DFT results

According to HISS, H_i near the SiO2/Si0.75Ge0.25(001) interface, Si0.75Ge0.25 coherently strained to Si (depth 6.8 Å in Si0.75Ge0.25 from interface 2, 1 Ge + 1 Si neighbours for q = +1, 1 Si for q = -1) (remark: one site in one model; its depth differs with its charge; the same calculation in HSE06 missed its lab check) has an Et − Ev (+1/-1), Si0.75Ge0.25 of 0.72 eV.